MACE-MPA-0 (machine-learned potential) run on AsC2SeV4 (P-6m2) (remark: without LO-TO splitting) finished: highest Γ-point phonon frequency = 457 cm⁻¹
hybrid DFT (HSE06) run on AlV2 (I4/mmm) (remark: without LO-TO splitting) finished: highest Γ-point phonon frequency = 355 cm⁻¹